Computed values

CO adsorbed on H-terminated Ge(111), with one H on each top Ge atom, intact molecule, surface coverage 0.80 nm^-2 by r2SCAN+rVV10 → closest-contact distance between adsorbate C and surface H atoms not bonded to each other 2.90 Å, largest Δr(C–O) upon adsorption 0.000 Å